Calculated properties

* Pnnm CuSe2(010) on F-43m AlSb(110), fit 2: r2SCAN+rVV10 with HSE06 band edges (remark: this method failed a lab check: a barrier's change between two metals on one substrate) n-type Schottky barrier height 1.09 eV, p-type Schottky barrier height 0.461 eV
* Pd in contact with InP(110): r2SCAN with HSE06 band edges (remark: this method failed a lab check: a barrier's change between two contacts on one III–V crystal; this method failed a lab check: a barrier's change between two nitrides or other such compounds on Si or Ge) n-type Schottky barrier height 0.398 eV, p-type Schottky barrier height 0.938 eV [experimental value: Pd on InP: Schottky barrier for electrons 0.41 eV (single crystal, (110) face, n-type, clean UHV-cleaved surface, I-V), Schottky barrier for holes 0.82 eV ((100) face, 300 K, p-type, chemically etched surface, I-V)]
* TaTe₄(100) [P4/mcc] contact to TmN(100) [Fm3̄m]: r2SCAN+rVV10 with HSE06 band edges (remark: this method failed a lab check: a barrier's change between two metals on one substrate; 4f levels left out) n-type Schottky barrier height 0.613 eV, p-type Schottky barrier height 0.323 eV
* Pt(111) [Fm3̄m] contact to CaSnO₃(0001) [R3̄]: r2SCAN+rVV10 with HSE06 band edges (remark: this method failed a lab check: a barrier's change between two metals on one substrate) n-type Schottky barrier height 2.77 eV, p-type Schottky barrier height 2.03 eV
* Fm-3m Ir(110) on P-3m1 La2O3(0001): r2SCAN+rVV10 with HSE06 band edges (remark: this method failed a lab check: a barrier's change between two metals on one substrate) n-type Schottky barrier height 2.71 eV, p-type Schottky barrier height 2.57 eV
* NbB₂ in contact with BeTe(110): r2SCAN with HSE06 band edges (remark: this method failed a lab check: a barrier's change between two contacts on one III–V crystal; this method failed a lab check: a barrier's change between two nitrides or other such compounds on Si or Ge) n-type Schottky barrier height 1.57 eV, p-type Schottky barrier height 0.839 eV
* Au(111) [Fm3̄m] contact to AgAlTe₂(101) [I4̄2d]: r2SCAN+rVV10 with HSE06 band edges (remark: this method failed a lab check: a barrier's change between two metals on one substrate) n-type Schottky barrier height 1.25 eV, p-type Schottky barrier height 0.709 eV
* YSb(100) [Fm3̄m] contact to SrS(100) [Fm3̄m]: r2SCAN+rVV10 with HSE06 band edges (remark: this method failed a lab check: a barrier's change between two metals on one substrate) n-type Schottky barrier height 0.601 eV, p-type Schottky barrier height 2.82 eV
* Hf(0001) bonded to Hf-terminated SrHfO₃(101): r2SCAN+rVV10 with HSE06 band edges n-type Schottky barrier height 1.76 eV
* Ag(111) [Fm3̄m] contact to BaTe(100) [Fm3̄m]: r2SCAN+rVV10 with HSE06 band edges (remark: this method failed a lab check: a barrier's change between two metals on one substrate) n-type Schottky barrier height 0.478 eV, p-type Schottky barrier height 1.57 eV
* Ti(101̄1) [P6₃/mmc] contact to ZnSiAs₂(100) [I4̄2d]: r2SCAN+rVV10 with HSE06 band edges (remark: this method failed a lab check: a barrier's change between two metals on one substrate) n-type Schottky barrier height 1.19 eV, p-type Schottky barrier height 0.502 eV
* Pmmn Ag3Sn(001) on I41/amd ZrSiO4(110): r2SCAN+rVV10 with HSE06 band edges (remark: this method failed a lab check: a barrier's change between two metals on one substrate) n-type Schottky barrier height 1.85 eV, p-type Schottky barrier height 4.64 eV